{"compound": "the reaction Hf(CH3)(NH3)Cp2* → Hf(CH3)(NH2)Cp2* + H* on Hf/N-terminated HfN(100)", "method": "harmonic transition-state theory on rev-vdW-DF2", "remark": "this method missed its lab check on barriers", "log10 k_fwd (s⁻¹) at 200 °C": 8.7, "log10 k_fwd (s⁻¹) at 300 °C": 9.5, "log10 k_fwd (s⁻¹) at 400 °C": 10.1, "log10 of the reverse rate constant in s⁻¹ at 300 °C, per site at unit coverages": -9.7}
{"compound": "monoclinic hafnium oxide", "system": "H at an interstitial site next to Hf-site Ba, net spin 1 μB at charge -2 and 0 μB at charge -3", "method": "HSE06", "remark": "one charge is never the lowest (negative U); the host also self-traps holes; such values missed their lab check", "photoluminescence linewidth at 0 K for recombination of a valence-band hole with the defect in charge state -3 [eV]": 0.48}
{"compound": "4H-silicon carbide", "system": "O at an interstitial site next to Si-site Mg, in its lowest form at each charge", "method": "r2SCAN", "remark": "not checked against measurements", "Ω_rel at q = 0 [Å³]": 16.0, "rate of change of formation energy with (001) in-plane biaxial tensile strain at charge 0 [meV/%]": -337, "rate of change of the formation energy with uniaxial-stress tensile strain along [100], q = 0, lowest value over orientations [meV/%]": -142, "strain sensitivity of the defect formation energy under [100] uniaxial tensile stress, signed maximum over orientations (q = 0) [meV/%]": -122}
{"compound": "wurtzite gallium nitride", "system": "Ga-site Si next to Ga-site Li, charge 0, Cs symmetry, local vibrational mode: the 2nd highest of 11, mostly of atoms other than the defect's Si and Li", "method": "r2SCAN", "remark": "may lie within the host's longitudinal optical band", "Δω_harm (²⁸Si→³⁰Si at defect Si) [cm-1]": -1.9}
{"compound": "substrate-free film of 7 cation layers cut parallel to (0001) from a wurtzite-type ZnO crystal (P63mc)", "system": "2×2 cell, with 2 × (OH⁻ added on the positive face and H⁺ added on the negative face), doped with 1 In for Zn and 1 N for O per 36 Å² cell, dopants in the outermost cation layer at the polarization's positive face", "method": "r2SCAN+rVV10", "remark": "not checked against measurements", "mean change on doping in the bond vectors of cation layer 7, counted from the polarization's positive face [Å]": 0.00}
{"compound": "InGaZnO4 in the amorphous phase", "system": "Zn atom (neighbours O at 1.86, 1.99, 2.13 and 2.20 Å; nearest metal Ga at 2.91 Å; 2.14 Å from the defect) at an O vacancy (charge +2; the missing O was bonded to 2 Ga and 1 Zn; nearest metals Zn at 2.1 Å, Ga at 2.4 Å, Zn at 2.9 Å, Ga at 2.9 Å and In at 3.1 Å)", "method": "LAK on r2SCAN geometries", "remark": "such values missed their lab check; a learned potential made the glass", "⁶⁷Zn NMR quadrupolar coupling parameter C_Q [MHz]": -38.0, "quadrupolar asymmetry": 0.73}
{"compound": "silicon (100) surface in the 2×1 reconstruction with one hydrogen atom at each end of every dimer", "system": "etch step H2O2(g) → H2O (near the surface, with no covalent bond to it) + O (on the site's neighbour Si and a further Si), with the surface's Si-Si parted (the first reaction of H2O2 near the C-Si back bond of (*Si)2(*SiH)CH; C in place of the reacting Si atom), 1.18 nm² cell", "method": "r2SCAN+rVV10", "change in outward dipole moment per cell from the initial surface to the transition state [e Å]": 0.16, "partial atomic charge (Hirshfeld) of the reacting Si in the transition structure [e]": 0.13, "partial atomic charge (Hirshfeld) of the reacting C in the transition structure [e]": -0.26, "shift in the cell's outward dipole moment in the adsorbed-product state, referenced to the surface before the step [e Å]": -0.01}
{"compound": "a-Ga-Zn-O (cation ratio Ga:Zn = 1:5)", "system": "O atom (neighbours Zn at 1.95 Å (which has 3 O), Zn at 1.97 Å (4 O), Zn at 2.05 Å (4 O), Zn at 2.10 Å (4 O); 2.95 Å from the defect) at an O vacancy holding one H (charge +1; as H on metal; the missing O was bonded to 2 Ga and 1 Zn; nearest metals Ga at 1.9 Å, Ga at 2.0 Å, Zn at 2.6 Å, Zn at 3.0 Å and Zn at 3.4 Å)", "method": "HSE06 on r2SCAN geometries", "remark": "such values missed their lab check; a learned potential made the glass", "C_Q(¹⁷O) [MHz]": -3.03, "quadrupolar asymmetry": 0.72}
{"compound": "Mg diffusion along the coincident-site Cu(111)/Al2O3(0001) heterointerface (Al-terminated α-Al2O3)", "system": "matched at 13:4 surface cells, rotated by 13.9°, Al2O3 strained by -4.2% and -4.2%", "method": "RPBE", "remark": "the same calculation in r2SCAN missed its lab check; an idealized interface; the cell's two interfaces act on each other across the thin layer", "substitutional Mg energy relative to the most stable Mg site there [eV]": 0.04}
{"compound": "Ru(0001) covered by a quarter monolayer of hcp-hollow O in a (2×2) structure", "system": "band of the wag of CH2 bonded to C and two Ru (mixed with the rock of CH3 bonded to C; one mode per cell) at the reacting site after the step ZnEt2 → ZnEt* + Et*, 1.0 nm² cell", "method": "PBEsol", "remark": "such values missed their lab check in r2SCAN+rVV10; the product may have lower forms", "harmonic vibrational frequency [cm-1]": 1108}
{"compound": "Ga vacancy with added 2 H near the interface of pseudomorphic Al0.25Ga0.75N on GaN(0001)", "system": "4.2 Å into the Al0.25Ga0.75N from interface 1, the Ga face, (0001), of GaN against Al0.25Ga0.75N", "method": "HSE06", "remark": "one site in one model", "total spin magnetisation in charge state 0 [Bohr magnetons]": 1, "maximum on-site spin moment from Hirshfeld partitioning, on N, charge state 0 [Bohr magnetons]": 0.72}
{"compound": "HZO", "space_group": "Pc", "system": "O monovacancy next to Hf-site Ga, on the O site with 2 Hf + 1 Zr neighbours at a mean 2.11 Å, net spin 1 μB at charge 0 and 0 μB at charge -1", "method": "HISS", "remark": "one charge is never the lowest (negative U); one vibration describes it poorly; such values missed their lab check", "S_HR in charge state 0, from the geometry of charge state -1": 69, "effective vibrational energy ħΩ of the charge 0 state along the 0/-1 configuration coordinate [meV]": 24, "S_HR in charge state -1, from the geometry of charge state 0": 77, "effective vibrational energy ħΩ of the charge -1 state along the 0/-1 configuration coordinate [meV]": 19, "free-to-bound emission linewidth at 0 K (electron capture in charge state 0) [eV]": 0.44}
{"compound": "Si-H bond cleavage of cluster SiH(GeH3)2-H (SiGe model) by OH⁻(aq) with N(CH3)4⁺(aq)", "system": "3 further explicit waters, etchant at 1 mol/L, its parts already together, associative path", "method": "LC-ωPBE-D3(BJ)/SMD//B3LYP-D4", "remark": "this method missed its lab check; the change with temperature is unreliable; rough, as its top isn't a saddle", "decadic logarithm of the Eyring–Polanyi rate per bond in s⁻¹ at 80 °C with the pre-formed etchant complex at 1 mol dm⁻³": 1.2}
{"compound": "rutile (titanium dioxide)", "system": "Ti-site Tc, net spin 2 μB at charge +1 and 3 μB at charge 0", "method": "HSE06", "remark": "depends on the cell's size; such values missed their lab check", "Franck–Condon energy E_FC in final charge state +1, from the ground-state geometry of initial charge state 0 [eV]": 0.87, "S_HR in charge state +1, from the geometry of charge state 0": 27, "effective vibrational energy ħΩ of the charge +1 state along the +1/0 configuration coordinate [meV]": 25, "Franck–Condon energy E_FC in final charge state 0, from the ground-state geometry of initial charge state +1 [eV]": 1.00, "S_HR in charge state 0, from the geometry of charge state +1": 32, "effective vibrational energy ħΩ of the charge 0 state along the +1/0 configuration coordinate [meV]": 25}
{"compound": "I adatom on Si-precovered (15.6 per nm²), Si-terminated NiSi2(111)", "system": "1.15 nm² cell", "method": "rev-vdW-DF2", "Bader charge on the adsorbate (net) [e]": -0.43, "ΔΦ_ads [eV]": 0.10, "highest harmonic wavenumber of the adsorbate [cm-1]": 126}
{"compound": "Si-for-Ti substitution in the TiN(001)/a-Al2O3/TiN(001) stack (excess O: 5.2 nm⁻²)", "system": "1.0 Å from the electrode's outer plane at interface 1, at a site bonded to 5 N + 1 O, 8.6×10¹³ per cm²", "method": "HSE06", "remark": "one site in one model; the defect moves or rebonds away from this site; a hybrid's energy for a metal is a doubtful reference; not checked against measurements", "formation energy E_f with E_F set by the electrode (Si and hcp Ti references) [eV]": 3.03}